Calculations on BeCd₃S₂Se₂ (R3m, No. 160) with HSE06 yield a formation enthalpy of -0.51 eV atom⁻¹.